Relaxed structures from a DFT study of interstitial H near the interface of HfO2 on Si(001)

They can include metastable forms and reference structures, such as a clean host or a free molecule. Learned potentials proposed many of the starting structures, and made any amorphous part.

A periodic cell (H5Hf39O90Si104, net moment 1 μB), relaxed in r2SCAN:
238
Lattice="10.8885 0 0 0 10.8885 0 -0.3885 -0.5417 31.6355" pbc="T T T"
O 1.287 9.298 0.168
Si 5.248 10.639 0.288
O 1.193 4.069 0.352
Si 0.152 10.461 0.412
Si 2.448 3.042 0.538
Si 8.218 7.805 0.46
Si 7.453 3.134 0.718
Si 5.862 4.946 0.723
Si 10.864 5.115 0.664
H 9.318 6.838 0.721
Si 2.367 8.182 0.682
Si 1.262 1.277 1.675
Si 6.484 1.268 1.74
Si 9.321 9.472 1.716
Si 9.287 3.98 1.942
Si 4.001 4.084 1.926
Si 6.713 6.753 1.922
Si 3.9 9.478 1.858
Si 1.125 6.703 1.959
Si 7.971 -0.036 3.065
Si 10.736 2.561 3.135
Si 2.544 -0.029 3.186
Si 5.231 2.601 3.248
Si 5.277 8.107 3.188
Si 10.639 8.138 3.203
Si 2.592 5.413 3.257
Si 8.029 5.406 3.326
Si 9.336 1.266 4.507
Si 1.192 3.987 4.513
Si 1.16 9.484 4.533
Si 6.655 9.492 4.5
Si 3.877 1.286 4.609
Si 6.621 3.994 4.58
Si 3.92 6.784 4.597
Si 9.38 6.774 4.635
Si 5.292 -0.071 5.91
Si 10.684 -0.069 5.912
Si 8.011 2.642 5.912
Si 2.527 2.668 5.94
Si 5.264 5.379 5.936
Si 10.76 5.372 5.917
Si 2.532 8.135 5.922
Si 7.982 8.142 5.925
Si 1.152 1.309 7.266
Si 6.637 1.297 7.283
Si 3.891 4.033 7.3
Si 9.366 4.028 7.253
Si 1.201 6.748 7.294
Si 6.626 6.769 7.267
Si 3.911 9.48 7.266
Si 9.338 9.478 7.303
Si 2.543 -0.043 8.609
Si 5.272 2.666 8.649
Si 10.711 2.681 8.641
Si 8.01 5.407 8.603
Si 5.256 8.111 8.637
Si 7.984 -0.054 8.68
Si 2.552 5.395 8.686
Si 10.707 8.107 8.654
Si 3.876 1.31 9.993
Si 9.356 1.336 10.003
Si 1.171 4.028 10.028
Si 6.649 4.068 9.962
Si 9.345 6.74 10.01
Si 3.926 6.762 10.026
Si 1.202 9.488 9.974
Si 6.593 9.47 10.016
Si -0.137 -0.021 11.336
Si 8.01 2.739 11.341
Si 5.217 -0.049 11.377
Si 2.539 2.662 11.396
Si 5.3 5.386 11.374
Si 10.712 5.397 11.404
Si 2.554 8.139 11.36
Si 7.941 8.073 11.364
Si 6.572 1.419 12.614
Si 9.35 9.482 12.583
Si 3.93 4.026 12.716
Si 1.232 6.762 12.716
Si 1.185 1.312 12.788
Si 9.353 4.051 12.787
Si 6.616 6.718 12.803
Si 3.869 9.477 12.78
Si 7.982 0.038 13.815
Si 10.684 8.142 13.968
Si 5.272 2.693 14.133
Si 2.639 5.41 14.094
Si 5.209 8.078 14.142
Si 2.535 -0.04 14.195
Si -0.137 2.719 14.165
Si 7.987 5.363 14.212
Si 6.665 9.592 15.144
Si 9.232 1.32 15.303
Si 9.455 6.764 15.413
Si 1.112 9.417 15.439
Si 3.956 1.306 15.544
Si 1.294 4.093 15.499
Si 6.587 4.024 15.611
Si 3.912 6.722 15.635
Si 8.094 8.345 16.453
Si 10.314 10.601 16.571
Si 0.328 5.864 16.73
Si 1.979 7.617 16.668
Si 5.542 -0.012 16.752
Si 7.68 2.297 16.797
Si 2.894 2.961 16.877
Si 5.13 5.207 17.116
O 9.164 9.485 17.19
O 6.63 1.109 17.312
O 6.947 7.65 17.319
O 4.01 4.019 17.534
O 4.983 9.898 17.943
O 10.568 0.427 18.024
H 8.378 2.837 17.987
H 2.176 8.039 18.072
O 2.304 2.3 18.233
O -0.019 5.41 18.232
O 5.709 5.76 18.536
Hf 5.968 8.005 19.064
Hf 9.217 10.243 19.328
O 7.72 8.979 19.387
Hf 0.99 1.414 19.476
O 1.668 10.308 19.528
O 3.905 7.905 19.575
Hf 3.672 10.02 19.711
O 10.558 2.848 19.769
O 8.571 6.148 19.839
O 8.077 0.917 19.88
O 4.338 1.081 19.914
O 5.987 3.031 20.036
Hf 10.109 4.864 19.994
Hf 3.96 3.189 20.261
O 10.115 8.751 20.303
O 2.496 4.579 20.485
Hf 6.84 4.961 20.482
O 5.5 9.733 20.601
O 8.511 3.786 20.697
O 10.481 0.388 20.782
Hf 6.244 0.902 20.782
O 6.523 7.133 20.758
O 2.097 1.996 21.059
O 4.827 5.076 21.077
Hf 3.336 6.634 21.151
Hf 8.391 7.865 21.189
Hf 9.206 2.011 21.405
O 0.361 5.301 21.544
Hf 0.86 9.594 21.478
O 1.528 7.664 21.573
O 2.953 10.08 21.624
O 7.656 9.895 21.86
O 7.303 1.943 22.199
O 4.06 2.899 22.264
Hf 1.674 3.842 22.303
O 4.428 7.689 22.332
O 9.148 6.366 22.414
O -0.215 2.855 22.544
O 6.914 4.949 22.523
O 5.234 0.466 22.628
Hf 3.192 0.87 22.759
Hf 5.713 9.126 22.772
O 3.039 5.468 22.939
O 10.204 8.762 22.854
Hf 0.172 6.789 23.008
O 1.086 -0.197 23.232
Hf 5.021 4.58 23.26
O 7.438 7.984 23.252
O 9.243 0.793 23.382
O 2.049 2.289 23.679
Hf 8.633 9.783 23.725
Hf 7.854 6.029 24.047
Hf 0.214 1.518 24.087
Hf 6.779 1.508 24.122
O 0.879 5.072 24.063
O 1.646 7.76 24.335
O 5.95 3.263 24.436
O 6.699 10.374 24.388
O 3.301 -0.241 24.479
O 5.762 6.029 24.54
O 9.947 6.687 24.839
O 4.993 8.609 24.757
Hf 2.635 6.045 24.982
O 3.679 4.293 25.088
O 8.572 4.439 25.233
Hf 1.643 9.6 25.267
O 0.275 2.9 25.53
O 5.137 1.329 25.589
O 8.85 9.631 25.71
O 0.721 0.434 25.775
O 8.001 1.53 25.761
Hf 10.554 4.845 25.776
O 7.68 7.059 25.866
Hf 4.761 10.278 25.913
Hf 5.722 7.31 26.158
Hf 4.433 3.028 26.374
O 3.708 6.87 26.495
O 1.452 5.721 26.571
Hf 9.434 7.796 26.595
O 0.343 8.766 26.713
O 3.022 9.515 26.767
Hf 7.843 3.292 26.875
O 5.988 4.205 26.904
O 6.223 9.235 27.043
Hf 7.997 -0.159 27.339
Hf 0.506 1.844 27.349
O 2.558 2.716 27.305
O 9.827 3.401 27.359
O 9.927 6.02 27.506
O 4.487 0.318 27.925
O 9.814 0.538 27.857
O 7.089 1.683 28.02
Hf 2.477 6.755 28.183
O 6.154 6.758 28.175
O 8.927 8.938 28.225
O 1.433 0.258 28.527
O 7.87 4.311 28.74
O 3.758 5.297 28.674
Hf -0.079 9.766 28.701
O 4.759 2.953 28.756
Hf 3.095 9.957 28.821
Hf 5.921 4.901 28.89
Hf 10.206 4.638 28.995
O 1.584 8.509 29.018
O 0.611 2.994 29.076
Hf 2.582 3.64 29.124
O 4.211 8.308 29.079
O 6.895 -0.468 29.218
O 1.291 5.404 29.188
Hf 5.617 1.158 29.264
Hf 6.277 8.466 29.38
O 7.551 7.315 30.496
O 10.218 10.278 30.541
O 4.232 -0.034 30.557
O 2.817 2.471 30.741
O 5.399 4.853 30.809
H 7.312 2.299 30.876
O 9.831 4.946 30.877
H 2.643 6.977 31.161
O 5.811 8.944 31.343

A periodic cell (H5Hf39O90Si104, charge +1), relaxed in r2SCAN:
238
Lattice="10.8885 0 0 0 10.8885 0 -0.3885 -0.5417 31.6355" pbc="T T T"
O 1.363 9.346 0.19
O 1.2 4.121 0.317
Si 7.683 8.403 0.358
Si 0.196 10.479 0.4
Si 5.372 10.695 0.424
Si 2.443 3.067 0.521
Si 7.428 3.086 0.517
Si 5.886 5.048 0.701
Si 10.869 5.155 0.654
Si 2.417 8.197 0.683
Si 1.274 1.314 1.683
Si 9.368 9.476 1.698
Si 6.613 1.299 1.818
Si 4.044 4.097 1.887
Si 6.772 6.827 1.906
Si 3.953 9.48 1.882
Si 9.331 4.061 2.022
Si 1.172 6.72 1.98
Si 8.067 -0.028 3.118
Si 2.581 0 3.174
Si 5.29 2.644 3.241
Si 10.762 2.6 3.157
Si 5.315 8.12 3.23
Si 10.66 8.135 3.196
Si 2.64 5.418 3.259
Si 8.064 5.487 3.336
Si 1.242 4.019 4.542
Si 1.19 9.512 4.521
Si 6.705 9.512 4.529
Si 3.926 1.313 4.6
Si 9.394 1.297 4.555
Si 6.649 4.049 4.584
Si 3.95 6.795 4.622
Si 9.429 6.811 4.676
Si 10.732 -0.052 5.93
Si 5.325 -0.046 5.913
Si 2.572 2.678 5.945
Si 8.04 2.681 5.912
Si 10.796 5.392 5.937
Si 2.548 8.155 5.919
Si 5.294 5.402 5.959
Si 8.014 8.164 5.955
Si 1.201 1.321 7.284
Si 6.668 1.326 7.288
Si 3.925 4.049 7.319
Si 9.398 4.048 7.269
Si 1.234 6.771 7.313
Si 6.659 6.788 7.291
Si 3.94 9.498 7.266
Si 9.38 9.501 7.322
Si 2.578 -0.034 8.62
Si 10.745 2.692 8.644
Si 8.039 5.419 8.616
Si 5.28 8.13 8.642
Si 8.013 -0.032 8.68
Si 5.301 2.678 8.66
Si 2.58 5.411 8.693
Si 10.735 8.121 8.669
Si 3.905 1.319 10.007
Si 9.386 1.352 10.01
Si 1.198 4.042 10.037
Si 6.676 4.082 9.975
Si 3.954 6.777 10.037
Si 9.37 6.755 10.024
Si 1.233 9.5 9.989
Si 6.618 9.49 10.021
Si -0.113 -0.01 11.341
Si 8.036 2.747 11.346
Si 5.243 -0.039 11.384
Si 2.562 2.672 11.399
Si 5.322 5.396 11.38
Si 10.737 5.406 11.409
Si 2.579 8.148 11.369
Si 7.961 8.086 11.366
Si 6.594 1.43 12.625
Si 9.367 9.496 12.587
Si 3.95 4.035 12.726
Si 1.253 6.772 12.726
Si 1.206 1.325 12.795
Si 9.375 4.061 12.795
Si 6.635 6.73 12.808
Si 3.893 9.487 12.791
Si 7.998 0.045 13.818
Si 10.701 8.151 13.966
Si 5.286 2.699 14.139
Si 2.656 5.414 14.101
Si 5.228 8.084 14.147
Si 2.553 -0.031 14.2
Si -0.118 2.726 14.172
Si 8.005 5.371 14.212
Si 6.683 9.6 15.154
Si 9.246 1.326 15.308
Si 9.472 6.773 15.413
Si 1.126 9.425 15.44
Si 1.312 4.097 15.514
Si 3.97 1.311 15.562
Si 6.603 4.03 15.614
Si 3.927 6.728 15.641
Si 8.112 8.348 16.449
Si 10.328 -0.283 16.572
Si 0.341 5.871 16.728
Si 1.99 7.624 16.669
Si 5.556 -0.009 16.761
Si 7.691 2.3 16.8
Si 2.911 2.966 16.896
Si 5.144 5.211 17.114
O 9.178 9.49 17.2
O 6.643 1.113 17.325
O 6.97 7.652 17.326
O 4.028 4.025 17.558
O 10.58 0.435 18.028
H 8.39 2.843 17.989
O 4.999 9.899 17.962
H 2.179 8.052 18.072
O -0.017 5.419 18.231
O 2.338 2.321 18.277
O 5.725 5.765 18.538
Hf 5.969 8.008 19.048
Hf 9.219 10.246 19.321
O 7.712 8.992 19.4
Hf 0.989 1.411 19.475
O 1.666 10.306 19.545
O 3.905 7.903 19.581
Hf 3.67 10.014 19.716
O 10.566 2.851 19.787
O 8.57 6.159 19.845
O 8.075 0.916 19.885
O 4.328 1.075 19.928
O 5.973 3.028 20.034
Hf 10.107 4.871 19.982
Hf 3.941 3.182 20.228
O 10.109 8.756 20.307
O 2.477 4.568 20.488
Hf 6.827 4.965 20.46
O 5.487 9.738 20.624
O 8.501 3.789 20.673
O 10.478 0.391 20.79
Hf 6.241 0.907 20.781
O 6.513 7.138 20.753
O 2.084 1.982 21.076
O 4.811 5.072 21.064
Hf 3.333 6.633 21.147
Hf 8.38 7.865 21.178
Hf 9.201 2.021 21.395
O 0.344 5.297 21.549
Hf 0.853 9.594 21.485
O 1.519 7.662 21.584
O 2.947 10.085 21.642
O 7.632 9.912 21.879
O 7.298 1.954 22.193
O 4.046 2.89 22.252
Hf 1.655 3.828 22.292
O 4.416 7.688 22.336
O 9.136 6.365 22.417
O 6.897 4.95 22.508
O -0.229 2.844 22.563
O 5.234 0.478 22.652
Hf 3.189 0.88 22.761
Hf 5.699 9.132 22.759
O 3.029 5.453 22.937
O 10.186 8.755 22.854
Hf 0.158 6.787 23.006
Hf 5.009 4.546 23.234
O 7.416 7.983 23.246
O 1.073 -0.222 23.266
O 9.219 0.793 23.401
O 2.034 2.282 23.691
Hf 8.622 9.777 23.722
Hf 7.836 6.03 24.02
Hf 0.204 1.501 24.097
Hf 6.781 1.502 24.106
O 0.859 5.062 24.067
O 5.963 3.257 24.423
O 1.633 7.754 24.354
O 6.688 10.371 24.425
O 3.292 -0.225 24.515
O 5.725 6.018 24.513
O 9.931 6.681 24.844
O 4.966 8.622 24.762
Hf 2.613 6.015 24.956
O 3.662 4.268 25.094
O 8.544 4.441 25.219
Hf 1.654 9.597 25.281
O 0.239 2.882 25.548
O 5.142 1.341 25.614
O 8.872 9.645 25.713
O 0.714 0.418 25.805
O 7.997 1.537 25.775
Hf 10.515 4.829 25.772
O 7.648 7.072 25.84
Hf 4.765 10.293 25.925
Hf 5.672 7.279 26.092
Hf 4.396 3.016 26.4
O 3.663 6.852 26.494
O 1.408 5.686 26.555
Hf 9.399 7.795 26.578
O 0.348 8.723 26.755
O 3.044 9.497 26.805
Hf 7.802 3.312 26.853
O 5.95 4.225 26.884
O 6.235 9.231 27.059
Hf 8.006 -0.104 27.317
O 2.502 2.723 27.326
Hf 0.48 1.848 27.367
O 9.776 3.409 27.37
O 9.886 6.016 27.518
O 9.815 0.524 27.881
O 4.464 0.351 27.964
O 7.086 1.732 28.028
Hf 2.333 6.707 28.122
O 6.135 6.758 28.105
O 8.885 8.926 28.222
O 1.433 0.241 28.557
O 4.72 2.995 28.729
O 3.675 5.333 28.698
Hf -0.065 9.742 28.681
O 7.821 4.347 28.755
Hf 3.128 9.953 28.841
Hf 5.858 4.921 28.86
Hf 10.095 4.649 29.021
O 1.641 8.485 29.029
O 0.537 3.003 29.1
Hf 2.515 3.65 29.13
O 6.925 -0.41 29.209
O 1.198 5.398 29.188
O 4.394 8.455 29.234
Hf 6.378 8.507 29.165
Hf 5.632 1.207 29.296
O 7.541 7.387 30.475
O 10.231 10.237 30.532
O 4.398 -0.064 30.664
O 2.789 2.447 30.717
O 5.39 4.955 30.802
O 9.772 5.102 30.939
H 7.998 2.291 31.024
H 5.788 2.254 31.178
H 2.677 6.983 31.161
O 6.102 9.004 31.584

A periodic cell (H5Hf39O90Si104, net moment 1 μB), relaxed in r2SCAN:
238
Lattice="10.8885 0 0 0 10.8885 0 -0.3885 -0.5417 31.6355" pbc="T T T"
O 1.064 4.247 0.171
O 1.316 9.38 0.164
Si 0.143 10.512 0.403
Si 5.38 10.709 0.418
Si 2.297 3.167 0.542
Si 7.651 8.408 0.471
Si 5.798 5.019 0.743
Si 2.385 8.261 0.708
Si 7.399 3.212 0.752
Si 10.833 5.286 0.765
Si 1.188 1.374 1.674
Si 9.322 9.534 1.74
Si 6.513 1.355 1.851
Si 9.249 4.074 1.949
Si 3.911 4.164 1.916
Si 6.658 6.829 1.942
Si 3.925 9.545 1.885
Si 1.14 6.825 2.035
Si 7.998 0.031 3.14
Si 2.536 0.078 3.163
Si 10.697 2.654 3.156
Si 10.603 8.209 3.249
Si 5.169 2.694 3.262
Si 2.574 5.487 3.312
Si 8.018 5.518 3.334
Si 5.255 8.172 3.259
Si 1.152 9.583 4.536
Si 3.852 1.358 4.639
Si 9.334 1.355 4.568
Si 1.169 4.055 4.553
Si 6.589 4.09 4.579
Si 6.651 9.558 4.551
Si 9.363 6.844 4.69
Si 3.895 6.853 4.662
Si 5.271 0.003 5.929
Si 10.686 0.015 5.939
Si 7.979 2.727 5.92
Si 10.741 5.439 5.95
Si 2.503 8.218 5.941
Si 2.509 2.731 5.968
Si 5.25 5.454 5.969
Si 7.97 8.208 5.968
Si 1.151 1.368 7.311
Si 6.625 1.364 7.304
Si 3.887 4.09 7.329
Si 9.35 4.086 7.282
Si 1.191 6.813 7.323
Si 6.621 6.828 7.309
Si 3.901 9.541 7.292
Si 9.343 9.544 7.329
Si 2.543 0.014 8.632
Si 8.005 5.465 8.626
Si 7.979 0.011 8.683
Si 5.262 2.72 8.668
Si 10.695 2.736 8.658
Si 2.548 5.458 8.696
Si 5.243 8.167 8.654
Si 10.699 8.164 8.672
Si 3.879 1.353 10.023
Si 9.354 1.381 10.027
Si 1.17 4.078 10.043
Si 6.652 4.113 9.985
Si 9.349 6.787 10.037
Si 1.207 9.531 10
Si 6.595 9.521 10.03
Si 3.929 6.807 10.052
Si -0.136 0.022 11.342
Si 5.221 -0.006 11.385
Si 2.536 2.707 11.399
Si 8.011 2.78 11.352
Si 5.301 5.426 11.384
Si 10.718 5.441 11.412
Si 7.94 8.118 11.365
Si 2.558 8.178 11.374
Si 6.578 1.453 12.633
Si 9.354 9.519 12.592
Si 3.938 4.054 12.732
Si 1.248 6.789 12.737
Si 1.192 1.35 12.799
Si 9.367 4.084 12.8
Si 6.625 6.752 12.813
Si 3.883 9.51 12.796
Si 7.99 0.072 13.805
Si 10.691 8.167 13.952
Si 5.269 2.713 14.137
Si 2.655 5.433 14.102
Si 5.221 8.105 14.145
Si 2.543 -0.005 14.193
Si -0.123 2.751 14.175
Si 7.999 5.392 14.207
Si 6.69 9.615 15.149
Si 9.241 1.341 15.306
Si 9.482 6.782 15.41
Si 1.123 9.436 15.422
Si 1.326 4.109 15.529
Si 3.969 1.315 15.576
Si 6.601 4.036 15.607
Si 3.933 6.74 15.65
Si 8.127 8.359 16.417
Si 10.336 -0.27 16.544
Si 0.353 5.887 16.716
Si 1.992 7.642 16.658
Si 5.566 -0.005 16.751
Si 7.683 2.305 16.791
Si 2.931 2.979 16.903
Si 5.162 5.213 17.108
O 9.188 9.503 17.202
O 6.64 1.121 17.349
O 7.004 7.662 17.331
O 4.053 4.028 17.607
O 10.614 0.431 18.02
H 8.379 2.856 17.982
O 5.029 9.891 17.975
H 2.173 8.086 18.06
O 0.002 5.43 18.233
O 2.391 2.34 18.321
O 5.768 5.76 18.541
Hf 6.001 7.998 19.025
Hf 9.255 10.219 19.295
O 7.741 8.976 19.42
Hf 1.015 1.387 19.45
O 1.694 10.288 19.544
O 3.931 7.877 19.587
Hf 3.699 9.984 19.693
O 10.6 2.834 19.794
O 8.107 0.882 19.883
O 4.34 1.051 19.945
O 8.597 6.149 19.853
O 5.988 3.003 20.023
Hf 10.137 4.856 19.959
Hf 3.953 3.159 20.166
O 10.14 8.734 20.303
Hf 6.844 4.955 20.424
O 2.502 4.551 20.489
O 8.519 3.77 20.638
O 5.508 9.724 20.629
O 10.509 0.37 20.785
Hf 6.264 0.897 20.758
O 6.536 7.129 20.754
O 4.837 5.052 21.047
O 2.104 1.958 21.072
Hf 3.365 6.604 21.133
Hf 8.407 7.838 21.167
Hf 9.231 2.008 21.363
O 0.367 5.262 21.546
Hf 0.883 9.569 21.468
O 1.544 7.633 21.584
O 2.974 10.059 21.633
O 7.644 9.88 21.904
O 7.333 1.939 22.17
O 4.077 2.868 22.227
Hf 1.689 3.79 22.273
O 4.437 7.657 22.341
O 9.163 6.338 22.423
O 6.921 4.94 22.486
O 5.282 0.465 22.649
O -0.203 2.807 22.564
Hf 3.235 0.862 22.726
Hf 5.724 9.096 22.745
O 3.071 5.414 22.938
O 10.206 8.722 22.855
Hf 0.187 6.753 22.994
Hf 5.05 4.503 23.211
O 1.097 -0.275 23.267
O 7.437 7.947 23.262
O 9.231 0.757 23.413
O 2.07 2.236 23.679
Hf 8.646 9.737 23.719
Hf 7.854 5.995 24.011
Hf 0.238 1.452 24.071
Hf 6.811 1.47 24.069
O 0.899 5.022 24.055
O 6.051 3.241 24.407
O 1.673 7.704 24.356
O 3.343 -0.285 24.481
O 5.745 5.97 24.529
O 6.694 10.34 24.454
O 9.968 6.636 24.843
O 5.007 8.558 24.773
Hf 2.659 5.968 24.944
O 3.695 4.204 25.095
O 8.578 4.396 25.203
Hf 1.709 9.555 25.257
O 0.28 2.826 25.538
O 5.141 1.328 25.568
Hf 10.55 4.774 25.735
O 8.895 9.582 25.717
O 0.758 0.366 25.79
O 8.011 1.489 25.771
O 7.683 7.004 25.861
Hf 4.835 10.256 25.885
Hf 5.709 7.233 26.118
Hf 4.397 2.961 26.411
O 1.441 5.618 26.542
O 3.69 6.799 26.509
Hf 9.445 7.752 26.568
Hf 7.809 3.259 26.815
O 0.389 8.671 26.75
O 3.104 9.465 26.785
O 5.958 4.152 26.921
O 6.281 9.178 27.07
Hf 8.034 -0.16 27.313
Hf 0.516 1.774 27.343
O 2.535 2.659 27.348
O 9.787 3.347 27.338
O 9.93 5.937 27.504
O 4.541 0.322 27.929
O 9.857 0.452 27.859
O 7.135 1.69 28.028
Hf 2.337 6.639 28.109
O 6.18 6.706 28.156
O 8.923 8.844 28.238
O 1.474 0.19 28.55
O 3.685 5.278 28.705
Hf -0.028 9.694 28.705
O 4.747 2.935 28.817
O 7.883 4.317 28.779
Hf 3.185 9.905 28.802
Hf 5.875 4.862 28.901
Hf 10.103 4.559 28.954
O 1.701 8.435 29.01
O 0.533 2.944 29.068
O 6.985 -0.461 29.201
Hf 2.516 3.606 29.153
O 1.186 5.338 29.186
Hf 6.463 8.452 29.215
Hf 5.674 1.149 29.285
O 4.485 8.465 29.254
O 10.206 10.241 30.507
O 4.45 -0.026 30.637
O 7.627 7.309 30.609
O 2.71 2.476 30.77
O 5.416 4.919 30.814
H 7.226 2.346 30.9
O 9.706 5.338 30.942
H 8.942 5.971 30.965
H 2.626 7.008 31.194
O 6.117 9.009 31.547

A periodic cell (H5Hf39O90Si104, charge -1), relaxed in r2SCAN:
238
Lattice="10.8885 0 0 0 10.8885 0 -0.3885 -0.5417 31.6355" pbc="T T T"
Si 7.666 8.064 0.077
O 1.314 9.268 0.224
O 1.275 4.098 0.276
Si 5.52 10.565 0.376
Si 2.456 2.976 0.511
Si 0.109 10.368 0.488
Si 5.84 4.794 0.74
Si 0.06 5.123 0.685
Si 2.412 8.152 0.691
Si 7.523 3.065 0.757
Si 1.278 1.22 1.671
Si 6.63 1.209 1.849
Si 6.796 6.664 1.797
Si 9.258 9.332 1.751
Si 4.036 9.395 1.827
Si 9.386 3.927 1.929
Si 4.009 3.961 1.959
Si 1.202 6.677 2.012
Si 2.645 10.817 3.138
Si 10.808 2.522 3.161
Si 5.401 8.02 3.165
Si 10.678 8.108 3.217
Si 8.106 10.794 3.164
Si 5.287 2.53 3.285
Si 2.656 5.354 3.286
Si 8.123 5.388 3.267
Si 1.25 3.944 4.547
Si 1.243 9.449 4.51
Si 6.726 9.435 4.525
Si 3.934 1.215 4.634
Si 9.42 1.252 4.57
Si 6.694 3.981 4.554
Si 4.01 6.734 4.594
Si 9.443 6.729 4.648
Si 8.071 2.637 5.921
Si 5.34 5.34 5.94
Si 10.809 5.33 5.936
Si 2.607 8.099 5.904
Si 8.045 8.091 5.944
Si 5.348 10.754 5.927
Si 10.777 10.785 5.92
Si 2.589 2.616 5.954
Si 1.218 1.269 7.299
Si 6.695 1.265 7.282
Si 3.96 3.99 7.307
Si 9.418 4 7.288
Si 1.267 6.716 7.293
Si 6.688 6.728 7.293
Si 3.965 9.43 7.289
Si 9.412 9.441 7.306
Si 2.602 -0.083 8.627
Si 8.064 5.376 8.629
Si 8.046 -0.085 8.671
Si 5.33 2.626 8.656
Si 10.763 2.645 8.656
Si 2.61 5.361 8.681
Si 5.309 8.07 8.653
Si 10.77 8.072 8.655
Si 3.932 1.273 10.011
Si 9.404 1.302 10.019
Si 1.225 3.999 10.04
Si 6.7 4.032 9.981
Si 3.975 6.724 10.044
Si 9.402 6.713 10.027
Si 6.649 9.442 10.023
Si 1.253 9.453 9.994
Si -0.091 -0.053 11.345
Si 5.268 -0.081 11.385
Si 2.586 2.631 11.399
Si 8.056 2.704 11.352
Si -0.127 5.368 11.412
Si 5.344 5.35 11.385
Si 7.992 8.047 11.367
Si 2.601 8.107 11.372
Si 6.612 1.392 12.636
Si 9.386 9.462 12.598
Si 3.967 3.997 12.734
Si 1.269 6.741 12.735
Si 1.229 1.286 12.8
Si 9.395 4.024 12.801
Si 6.657 6.693 12.811
Si 3.913 9.45 12.797
Si 8.014 0.011 13.82
Si -0.17 8.125 13.976
Si 5.301 2.668 14.145
Si 2.67 5.384 14.098
Si 5.251 8.052 14.148
Si 2.571 -0.063 14.207
Si -0.097 2.692 14.172
Si 8.024 5.34 14.216
Si 6.699 9.572 15.167
Si 9.264 1.294 15.306
Si 9.481 6.753 15.424
Si 1.325 4.075 15.518
Si 1.137 9.403 15.458
Si 3.98 1.29 15.577
Si 6.613 4.006 15.623
Si 3.939 6.7 15.639
Si 8.126 8.329 16.459
Si 10.334 10.586 16.589
Si 0.347 5.85 16.725
Si 2.001 7.592 16.67
Si 5.568 -0.023 16.76
Si 7.709 2.277 16.791
Si 2.914 2.951 16.895
Si 5.147 5.194 17.118
O 9.186 9.473 17.224
O 6.667 1.089 17.33
O 6.982 7.637 17.344
O 4.033 4.005 17.578
O 10.559 0.441 18.042
H 8.415 2.817 17.979
O 5.001 9.899 17.974
H 2.19 8.005 18.077
O -0.026 5.42 18.235
O 2.314 2.331 18.279
O 5.709 5.769 18.544
Hf 5.952 8.026 19.033
Hf 9.181 10.283 19.338
O 7.679 9.024 19.401
Hf 0.961 1.44 19.48
O 3.891 7.942 19.584
O 1.651 10.339 19.559
Hf 3.659 10.053 19.731
O 10.539 2.879 19.789
O 8.044 0.961 19.907
O 4.305 1.117 19.923
O 8.557 6.19 19.858
Hf 10.087 4.901 19.985
O 5.948 3.061 20.063
Hf 3.908 3.224 20.224
O 10.079 8.799 20.323
O 2.45 4.612 20.482
Hf 6.807 4.999 20.476
O 5.47 9.793 20.64
O 8.478 3.819 20.676
O 6.493 7.165 20.746
O 10.451 0.428 20.801
Hf 6.21 0.972 20.811
O 2.054 2.028 21.076
O 4.785 5.113 21.068
Hf 3.312 6.679 21.153
Hf 8.348 7.908 21.192
Hf 9.173 2.056 21.414
Hf 0.83 9.641 21.5
O 0.319 5.346 21.552
O 1.497 7.709 21.582
O 2.925 10.13 21.657
O 7.641 9.955 21.871
O 7.278 1.998 22.237
O 4.008 2.942 22.25
Hf 1.631 3.883 22.298
O 4.406 7.734 22.321
O 9.115 6.413 22.431
O 6.879 4.965 22.519
O -0.261 2.901 22.565
O 5.189 0.53 22.659
Hf 3.153 0.938 22.771
Hf 5.676 9.198 22.751
O 2.996 5.505 22.939
O 10.175 8.804 22.875
Hf 0.142 6.837 23.017
Hf 4.972 4.593 23.243
O 7.388 8.029 23.234
O 1.038 -0.151 23.268
O 9.196 0.849 23.435
O 2.001 2.356 23.696
Hf 8.598 9.826 23.738
Hf 7.832 6.061 24.033
Hf 0.174 1.577 24.12
O 0.833 5.117 24.081
Hf 6.798 1.572 24.183
O 1.606 7.82 24.343
O 6.688 10.446 24.392
O 3.227 -0.093 24.549
O 5.883 3.3 24.459
O 5.721 6.075 24.474
O 4.896 8.746 24.702
O 9.923 6.73 24.858
Hf 2.578 6.081 24.982
O 3.66 4.37 25.116
O 8.523 4.508 25.29
Hf 1.581 9.664 25.284
O 0.206 2.957 25.563
O 5.187 1.393 25.722
O 8.818 9.713 25.734
O 0.672 0.501 25.819
O 7.987 1.628 25.839
Hf 10.513 4.907 25.815
O 7.641 7.174 25.785
Hf 4.683 10.372 25.941
Hf 5.652 7.376 26.001
Hf 4.445 3.125 26.431
O 3.655 6.959 26.463
O 1.417 5.767 26.594
Hf 9.38 7.856 26.592
O 0.289 8.824 26.716
O 2.952 9.594 26.809
Hf 7.811 3.401 26.991
O 5.985 4.304 26.999
O 6.133 9.278 27.014
O 2.498 2.792 27.318
Hf 7.979 -0.055 27.36
Hf 0.478 1.931 27.391
O 9.818 3.498 27.435
O 9.896 6.099 27.554
O 9.782 0.594 27.923
O 6.099 6.851 27.929
O 4.446 0.317 28.006
O 7.106 1.783 28.12
Hf 2.46 6.796 28.184
O 8.871 8.966 28.242
O 1.38 0.309 28.586
O 4.672 2.925 28.663
O 3.775 5.363 28.692
Hf -0.144 9.794 28.739
O 7.861 4.439 28.831
Hf 3.009 10.032 28.844
Hf 5.95 5.138 29.039
O 1.538 8.549 29.018
O 6.852 -0.436 29.141
O 0.613 3.062 29.127
Hf 10.235 4.735 29.069
O 4.121 8.323 29.061
Hf 6.09 8.498 29.099
Hf 2.624 3.657 29.164
O 1.304 5.459 29.217
Hf 5.605 1.223 29.31
O 6.521 6.82 30.311
O 4.477 -0.174 30.636
O 10.198 10.197 30.599
O 2.824 2.341 30.704
O 5.2 4.449 30.793
H 7.336 2.189 30.912
O 9.85 5.113 30.97
H 8.591 7.555 31.005
H 2.628 6.948 31.135
O 6.266 8.934 31.395
